bixbyite In2O3, Ti-Si pair (Ti_In–Si_In), charge +2, C1 symmetry, local vibrational mode: the 4th highest of 5 found about its light atoms, mostly of atoms other than the defect's Si
functional: r2SCAN meta-GGA
share of the mode's kinetic energy (on an O 1.69 Å from the defect's Si, the lower in share of 2 such): 0.05
share of the mode's kinetic energy (on a nearby Ti): 0.03
share of the mode's kinetic energy (on a nearby O, the 3rd highest in share of 3 such): 0.03

InP, H-B pair (H_i–B_In), charge -1, C3v symmetry, local vibrational mode: the highest of 7 found about its light atoms, mainly a stretch of B-H
functional: r2SCAN meta-GGA
remark: the defect has a further local mode, which wasn't calculated
share of the mode's kinetic energy (on the defect's H): 0.92
share of the mode's kinetic energy (on the defect's B): 0.08
angle of the motion from a ⟨111⟩ direction (for the defect's H): 0 degrees